First-principles data

compound & space group & case & functional & remark & result \\
\hline
wurtzite gallium(III) nitride & No. 186 & S replacing N next to a Ga vacancy defect, charge +1, spin 3/2, about C3v symmetry, nucleus: N with 3 Ga at 1.93 to 1.94 Å, with the most spin, mean of 3 alike & PBEsol on HSE06 geometries & the ground state is unsure & a$_{iso}$(¹⁴N) 8.43 MHz; ¹⁴N anisotropic hyperfine constant b (A∥ = a + 2b) 10.6 MHz; ¹⁴N NQCC 2.96 MHz; local spin population from Voronoi analysis 0.710 electrons \\
h-boron nitride & No. 194 & Al replacing B, at the measured lattice, charge -1, spin 1/2, about Cs symmetry, nucleus: N with 3 B at 1.44 to 1.50 Å, 1.5 Å from the atom with the most spin & r²SCAN on HSE06 geometries & this charge is never the stable one; in a test radical the isotropic part was over 25% off the all-electron value & a$_{iso}$(¹⁴N) 29.4 MHz; ¹⁴N anisotropic hyperfine constant b (A∥ = a + 2b) 4.10 MHz \\
wurtzite aluminum nitride & No. 186 & Re replacing Al, charge -1, spin 5/2, about C3v symmetry, nucleus: N with 3 Al at 1.85 Å and 1 Re at 2.09 Å, 2.09 Å from the atom with the most spin & HSE06 & - & a$_{iso}$(¹⁴N) -0.44 MHz; ¹⁴N anisotropic hyperfine constant b (A∥ = a + 2b) -0.65 MHz; ¹⁴N NQCC 0.84 MHz; nuclear quadrupole coupling asymmetry η 0.00; local spin population from Voronoi analysis 0.194 electrons; l = 1 component of the spin population in the atom's PAW sphere 0.051 electrons \\
beta-silicon nitride & - & O replacing N next to antisite Si on the N sublattice, charge -1, spin 1/2, on the N site with 3 Si at a mean 1.74 Å and the N site with 3 Si at a mean 1.74 Å, about C1 symmetry, nucleus: N with 3 Si at 1.72 to 1.78 Å, 1.78 Å from the atom with the most spin & DD-PBE0 on HSE06 geometries & - & a$_{iso}$(¹⁴N) 15.1 MHz; ¹⁴N anisotropic hyperfine constant b (A∥ = a + 2b) 1.80 MHz; ¹⁴N NQCC -2.22 MHz; local spin population from Voronoi analysis 0.040 electrons \\
monoclinic zirconium oxide & - & Mg replacing Zr next to N replacing O, charge +2, spin 1/2, on the O site with 3 Zr at a mean 2.09 Å, about C1 symmetry, nucleus: N with 2 O at 1.31 to 1.36 Å, 1 Mg at 2.03 Å and 1 Zr at 2.63 Å, part of the defect and with the most spin & PBEsol on HSE06 geometries & - & a$_{iso}$(¹⁴N) 14.1 MHz; ¹⁴N anisotropic hyperfine constant b (A∥ = a + 2b) 29.1 MHz; ¹⁴N NQCC 4.67 MHz; local spin population from Voronoi analysis 0.488 electrons \\